Calculated properties

the aqueous cleavage of the Si-Si bond of Si(SiH3)(OH)2-SiH3 (a cluster model of silicon) by HF2⁻, 4 further explicit waters, etchant at 1 mol/L, associative path
functional: PBE0-D3(BJ)/SMD//B3LYP-D4
remark: this method missed its lab check; the change with temperature is unreliable
log10 of the Eyring rate per bond in s⁻¹ (80 °C, 1 mol/L of etchant): 4.1

Ru(C6H6)(chd) adsorbed on Al-terminated RuAl(100) precovered with 1.9 CH3CH(CH2)CH3 per nm², 1.61 nm² cell, chd: 1,3-cyclohexadiene
functional: RPBE//rev-vdW-DF2
remark: the same calculation in rev-vdW-DF2 missed its lab check on clean surfaces; it binds differently on the clean surface
change in adsorption energy from the clean surface (positive if weaker): 0.45 eV

amorphous In-Ga-Zn oxide (In:Ga:Zn = 2:1:3), O atom (neighbours Zn at 1.85 Å (which has 3 O), Zn at 1.93 Å (4 O), In at 2.07 Å (5 O); 3.37 Å from the defect) at an O vacancy (charge +2; the missing O was bonded to 1 Ga and 3 Zn; nearest metals Zn at 2.3 Å, Zn at 2.4 Å, Zn at 2.6 Å, Ga at 3.0 Å and Zn at 3.4 Å)
functional: r²SCAN ΔSCF
remark: not checked against measurements; a learned potential made the glass; without the cell's charged background, about 0.2 eV higher per unit of positive charge
core-level O 1s binding-energy shift (relative to its element's mean in the defect-free film): 0.36 eV

boundary diffusion of Si in fcc Ir along the Σ11 (113)[11̄0] symmetric tilt boundary
functional: PBEsol
remark: the same calculation in r2SCAN missed its lab check
segregation energy from its most stable site in bulk Ir (negative if bound): -0.54 eV

loss of Cl from adsorbed Al(N(CH₃)₂)Cl to the Al-terminated (110) surface of D023 ZrAl₃, leaving Al(N(CH₃)₂)*
functional: r²SCAN+rVV10//rev-vdW-DF2
remark: this method puts whole depositions too far uphill
reaction energy (each species adsorbed separately): 0.42 eV

cubic BAs [F-43m], interstitial Fe, charge +1, 3 unpaired electrons, no free-carrier scattering
functional: r²SCAN + T-matrix and Boltzmann transport
remark: this method missed its lab check on dopants that give free carriers; leaves out scattering by the defect's spin or reorientation; rough, as its electronic state depends on the k-points
lattice thermal conductivity at 300 K (1e17 defects/cm³): 1410 W/(m K)
lattice thermal conductivity at 300 K (1e18 defects/cm³): 1140 W/(m K)
lattice thermal conductivity at 300 K (1e19 defects/cm³): 469 W/(m K)
lattice thermal conductivity at 300 K (1e20 defects/cm³): 138 W/(m K)
lattice thermal conductivity at 300 K (1e21 defects/cm³): 56.9 W/(m K)

gas-phase ligand exchange Cp2WH2 + TiCl₄ → Cp2W(H)Cl + TiHCl₃
functional: ωB97X-D3(BJ)
W-H distance (reacting bond in the first reactant): 1.70 Å
W-H Mayer bond order (reacting bond in the first reactant): 0.90
Hirshfeld charge on the W in the first reactant: 0.17 e
Ti-Cl distance (reacting bond in the second reactant): 2.16 Å
Ti-Cl Mayer bond order (reacting bond in the second reactant): 1.20
Hirshfeld charge on the Ti in the second reactant: 0.42 e

copper dialuminide (CuAl₂) [I4/mcm, No. 140], randomly distributed F interstitials, defect-to-lattice-site ratio 11.9:100
functional: r²SCAN on PBEsol geometries
remark: a cell changed shape, which a film might not allow
density of states at the Fermi level: 0.24 states/(eV atom)

boundary diffusion of Mg along the commensurate (coincidence) Rh(111)/3C-SiC(111) interface, Si termination, near-coincidence 4:3 cell, rotated through 30°, SiC layer under 0.7% and 0.7% in-plane strain
functional: RPBE
remark: the same calculation in r2SCAN missed its lab check; an idealized interface
migration barrier of the pair of substitutional Mg and a vacancy on Rh sites (along [-101]): 1.69 eV
migration barrier of the pair of substitutional Mg and a vacancy on Rh sites (along [1-21]): 1.69 eV

Al₂O₃-covered GaN(0001), interstitial H (charge -1; 0.1 Å into the amorphous Al2O3 from the interface at the Ga face (0001) of GaN; nearest its centre are H at 0.0 Å, Ga at 1.8 Å and Ga at 2.0 Å) in a stack
functional: PBEsol on HSE06 geometries
remark: atoms' shifts narrowly missed their lab check; one small model of the interface; the glass has partly ordered
initial-state Al 2p binding-energy shift caused by the defect (mean over 2 atoms 3.5 Å from the defect's centre): -0.34 eV
initial-state O 1s binding-energy shift caused by the defect (one atom 3.5 Å from the defect's centre): -0.30 eV
initial-state O 1s binding-energy shift caused by the defect (one atom 3.6 Å from the defect's centre): -0.21 eV

ordered Mg₀.₅Zn₀.₅Se [P4̄m2, No. 115], substitutional Ru on the Zn site, ordered alloy, elemental reference states for all atomic chemical potentials
functional: r²SCAN+rVV10 with HSE06 band edges
remark: not checked against measurements
formation energy with Fermi level in mid gap: 3.37 eV
most stable charge with Fermi level in mid gap: 0.00 e

bare β-Ga2O3(010), surface O atom (bonded to 2 Ga, and to Al of the adsorbate; 0.4 Å above the adsorbate-free surface's top heavy atom) beside reacted AlCl3 (split into AlCl2 (on Ga and O) and Cl (on Ga)), coverage 0.73 per nm²
functional: r²SCAN ΔSCF on r²SCAN+rVV10 geometries
remark: its lab check passed, but had no case like this; the surface is metastable, as it has a lower form; other products may be lower
core-level O 1s binding energy (from the vacuum level of the adsorbate-free surface, calibrated to one measured line): 537.90 eV
core-level O 1s binding-energy shift (relative to the substrate's own line): 1.56 eV
initial-state part of the O 1s shift (relative to the substrate's own line): 1.42 eV
final-state (screening) part of the O 1s shift (relative to the substrate's own line): 0.14 eV

Ta(110) with a terrace Cl coverage of 0.8 nm⁻², etch step *Ta + *Cl → TaCl(g) (the Ta is an adatom, and takes Cl from the terrace), 1.23 nm² surface cell
functional: rev-vdW-DF2//r²SCAN+rVV10
remark: not checked against measurements; a higher saddle may lie on the way
reverse barrier (from the adsorbed products): 0.24 eV

clean NiSi(010) (Pnma setting, b the shortest axis), C atom (bonded to 3 H and C; one of 9 alike) of intact adsorbed Ta(NtBu)(NEt2)3, adsorption density 0.44 nm⁻²
functional: r²SCAN ΔSCF on r²SCAN+rVV10 geometries
remark: not checked against measurements; the thin slab distorts; the surface is metastable, as it has a lower form
core-level C 1s binding-energy shift (relative to C bonded to 3 H and C in gaseous Ta(NtBu)(NEt2)3, a mean over 9 such atoms, after adding the adsorbate-free surface's work function): 0.37 eV
initial-state part of the C 1s shift (relative to C bonded to 3 H and C in gaseous Ta(NtBu)(NEt2)3, a mean over 9 such atoms, after adding the adsorbate-free surface's work function): 1.40 eV
final-state (screening) part of the C 1s shift (relative to C bonded to 3 H and C in gaseous Ta(NtBu)(NEt2)3, a mean over 9 such atoms, after adding the adsorbate-free surface's work function): -1.03 eV

gaseous GaCl2(OSiMe3), name: dichloro(trimethylsiloxo)gallium
functional: G0W0@ωB97X-D3(BJ)//ωB97X-D3(BJ)
remark: not checked against measurements
binding energy of occupied level 14 (counted from the highest, with levels of like energy grouped): 23.1 eV
binding energy of occupied level 15 (counted from the highest, with levels of like energy grouped): 24.9 eV
binding energy of occupied level 16 (counted from the highest, with levels of like energy grouped): 25.4 eV
binding energy of occupied level 17 (counted from the highest, with levels of like energy grouped): 27.3 eV
binding energy of occupied level 18 (counted from the highest, with levels of like energy grouped): 27.9 eV
binding energy of occupied level 19 (counted from the highest, with levels of like energy grouped): 28.0 eV

zirconium disilicide (ZrSi₂) [Cmcm, No. 63], one added atom of cadmium, kick-out configuration on an Si site
functional: r2SCAN
Bader charge of Cd: -0.25 e
magnetic moment of Cd: 0 μB
relaxation volume: 21.4 Å³
shortest Cd-Si distance: 2.42 Å
shortest Cd-Zr distance: 2.74 Å

interstitial B at the coincidence interface of Si-terminated CoSi2(111) with β-Si3N4(0001), most stable site, solute coverage 1 atom per 0.49 nm², 4:1 coincidence cell, 0° rotation, Si₃N₄ strained -1.2% and -1.2%
functional: r2SCAN
remark: an idealized interface, with no sites tried inside the Si3N4
shortest B-Si distance from the solute: 2.17 Å
Bader charge of the B solute: -1.36 e
Voronoi volume of the B solute: 12.0 Å³

Al(111)-supported Mn6 cluster
functional: r²SCAN+rVV10
remark: this method missed its lab check; reactions weren't searched for, so a lower one may exist
energy of a form that breaks surface bonds, relative to the lowest intact form: -1.83 eV

substrate-free ZrO₂ film 6 cation layers thick, cut parallel to the (100) plane of the non-polar Pbcn crystal, indices based on a 5.0 × 5.6 × 5.2 Å unit cell, F substituted for 1 O per 29 Å² on each face, 2 F per O removed
functional: r²SCAN+rVV10
remark: not checked against measurements; the Pbcn crystal isn't quite a minimum; the k-mesh can miss a band edge
electron affinity (from the bulk band edge, mean of both faces): 3.95 eV

titanium carbide (TiC) [Fm3̄m, No. 225], vacancy-mediated migration of In, substitutional on the C site, paired with V_C
functional: PBEsol on r²SCAN geometries
remark: not checked against measurements; activation energies built on it missed their lab check
migration barrier (in all three dimensions): 3.06 eV
top of the highest hop in which the guest moves (above the lowest guest-vacancy pair): 1.86 eV

IrAl₃ [P6₃/mmc, No. 194], unsupported (0001) film with a thickness of 1.16 nm, made, atomic layers: 9, termination: Al on Al/Ir (both surfaces), as-cut outer layer spacing: 1.32 Å, temperature: 300 K, current direction: [112̄0]
functional: PBEsol on rescaled r²SCAN geometries
remark: not checked against measurements
ballistic conductance per width: 5.87 G₀/nm
ballistic conductance per cross-sectional area: 0.392 ×10¹⁵ S/m²
ratio to the bulk's ballistic conductance per area: 1.46
ratio to the bulk's conductivity (at the same constant relaxation time): 1.68
share of the ballistic conductance in the majority spin channel: 67 %

non-crystalline In–Ga–Zn oxide with [In]:[Ga]:[Zn] = 3:1:1, In atom (bonded to 6 O; to 5 O without the defect; 2.77 Å from the defect) at interstitial H (charge -1; as a hydroxyl; nearest metals Ga at 2.6 Å, Ga at 2.7 Å, In at 2.7 Å, In at 2.8 Å and In at 3.2 Å)
functional: LAK on r²SCAN geometries
remark: such values missed their lab check, which had only other elements; a learned potential made the glass; metals trap two of the electrons, and in HSE06 such forms are almost never as stable as charge +1; the sign means little, as η is near 1
quadrupole coupling C_Q of ¹¹⁵In: -150 MHz

gaseous Se(OH)(OtBu)⁺, doublet, cation of: (tert-butoxo)(hydroxo)selenium
functional: ωB97X-D3(BJ)
shortest Se-O distance (center to ligand): 1.693 Å
longest Se-O distance (center to ligand): 1.711 Å
O-Se-O angle: 98 degrees

Al_In + F near the interface of amorphous HfO₂ on amorphous In₂O₃, z = 6.7 Å into amorphous In₂O₃, with z = 0 at interface 1
functional: HSE06
remark: one site in one model
net spin moment (charge state 0): 1 μB
largest Hirshfeld spin of one atom, on O (charge state 0): 0.66 μB

unsupported 6-cation-layer Hf₀.₅Zr₀.₅O₂ (001) slab cleaved from the monoclinic P21/c phase, Hf–Zr plane-alternated film, 2×1 periodicity, bare, 2 In_Hf and 1 V_O per cell of area 53 Å², dopants in the second cation layer on the lower-vacuum-level side of the undoped film
functional: r²SCAN+rVV10
remark: not checked against measurements; includes a lasting rearrangement of the host
solution energy (taking up bixbyite In2O3 and giving off monoclinic HfO2): 0.661 eV per In
change on doping in the vacuum-level step (face with the higher vacuum level before doping minus face with the lower vacuum level before doping): -0.36 eV

H-covered InP(001)-2×2, neutral O atom on P's site, one H on each dimer, 1.39 nm² cell
functional: r²SCAN+rVV10
remark: includes a rearrangement of the surface; the dopant has lost some of that site's bonds
mean length of the O atom's bonds to the host (in the top atomic layer (a covered site)): 2.22 Å

indium gallium oxide (amorphous, 1 In per 1 Ga), H atom (of a hydroxyl; nearest O at 1.019 and 1.59 Å; its O has In at 2.22 Å (which has 5 O), In at 2.23 Å (5 O), In at 2.23 Å (6 O)) at interstitial H (charge +1; as a hydroxyl; nearest metals Ga at 2.4 Å, In at 2.6 Å, In at 2.6 Å, In at 2.7 Å and In at 2.9 Å)
functional: HSE06 on r²SCAN geometries
remark: such values missed their lab check, which had only other elements; a learned potential made the glass
quadrupole coupling C_Q of ²H: 0.150 MHz
field-gradient asymmetry η: 0.02

gas-phase adduct of Ga(CH₃)₃ with CH₃CH₂OH preceding protonolysis to Ga(CH₃CH₂O)(CH₃)₂ and CH₄, spin multiplicity 1
functional: ωB97X-D3(BJ)
entropy at 298 K and 1 bar relative to the separated reactants: -157.8 J/(mol K)
total Hirshfeld charge on the first reactant's atoms: -0.23 e

vapor-phase abstraction reaction of Nb(CH₃)₃Cl₂ with chlorine atoms producing Nb(CH₂)(CH₃)₂Cl₂ and HCl
functional: PW6B95-D3(BJ)//ωB97X-D3(BJ)
remark: the same calculation in ωB97M-V missed its lab check on transition metals' reaction enthalpies; a species has a lower, rearranged form
reaction enthalpy at 298 K: -29.2 kJ/mol

Si–Si scission by aqueous N(CH₃)₄⁺/OH⁻ in Si(SiH₃)₂F-SiH₃ (Si cluster model), associative mechanism, 3 additional explicit waters, preformed etchant complex at 1 mol/L
functional: LC-ωPBE-D3(BJ)/SMD//B3LYP-D4
remark: this method missed its lab check; the change with temperature is unreliable
log10 of the Eyring rate per bond in s⁻¹ (80 °C, 1 mol/L of preassociated etchant): 6.8

aluminum nitride (AlN), substitutional Zn on the Al site, charge 0, spin 1/2, about C3v symmetry, nucleus: Zn with 4 N at 1.97 to 2.23 Å, part of the defect, 2.23 Å from the atom with the most spin
functional: HSE06
remark: the isotropic part lacks core polarization
isotropic ⁶⁷Zn hyperfine coupling a: -49.7 MHz
axial ⁶⁷Zn hyperfine coupling b (A∥ = a + 2b): 8.65 MHz

corundum (aluminum oxide), Zn-H pair (Zn_Al–Hᵢ), charge +2, spin 1, about C1 symmetry, nucleus: O with 3 Al at 1.88 to 2.00 Å, 2.72 Å from the atom with the most spin
functional: DD-PBE0 on HSE06 geometries
isotropic ¹⁷O hyperfine coupling a: -29.4 MHz
axial ¹⁷O hyperfine coupling b (A∥ = a + 2b): -62.2 MHz
quadrupole coupling eQVzz/h of ¹⁷O: -13.1 MHz
net spin on the atom (in its Voronoi cell): 0.806 electrons